{"compound": "ZB Al₀.₆₇Sc₀.₃₃N containing titanium dopants on 18.8% of cation sites and compensating cation vacancies at a site fraction of 6.25%", "system": "fully relaxed Al₂₀Sc₁₆Ti₉N₄₈ supercell, one special quasi-random structure", "method": "HSE06 on r2SCAN+rVV10 geometries", "remark": "not checked against measurements", "energy relative to the wurtzite phase [meV per formula unit]": 168.4}
{"compound": "one Rh atom adsorbed on 6% biaxially tensile-strained free-standing pristine monolayer h-BN", "method": "rev-vdW-DF2 on r2SCAN+rVV10 geometries", "remark": "not checked against measurements", "Eb for penetration through the sheet, from the landing site [eV]": 3.47}
{"compound": "uncovered TiN(100) compared with amorphous SiO₂ having an OH density of 4.1 nm⁻²", "system": "initial uptake of MoCl5 after the inhibitor (tert-butyl)(dimethylamino)dimethylsilane (100 Pa; a layer with a one-molecule gap in each cell wherever it stays), under 10 Pa of precursor", "method": "transition-state theory on optB88-vdW//r2SCAN+rVV10 (no better than guessing on published processes)", "remark": "r2SCAN+rVV10 missed its lab check on sticking probabilities; first steps on ideal surfaces, not a film's selectivity; one patch of a glass that a learned potential made; the slab has a lower form; this approach missed its lab check on selectivity", "log10(rate on TiN(100) / rate on SiO₂) at 250 °C": 4.1}
{"compound": "initially clean Cu(111) after adsorption of 9.1 I atoms per nm²", "system": "simulation cell with a 0.66 nm² cross-section parallel to the surface", "method": "r2SCAN+rVV10", "remark": "a rebuilt layer, which a real surface needn't reach", "average Bader charge on added I atoms coordinated to 3 Cu [e]": -0.21, "d_I-Cu (avg.), added I bound to 3 Cu [Å]": 2.623}